Calculated properties

Crystal & System & Method & Remark & Average electron effective mass [mₑ] & experimental value \\
\hline
TiO2(B) & -1.5% equibiaxial strain in (001) & GFN1-xTB (tight binding) & doubtful & 2.27 & unstrained TiO2 (anatase, I41/amd): electron mass 1 m_e (smallest effective mass, slightly oxygen-deficient) \\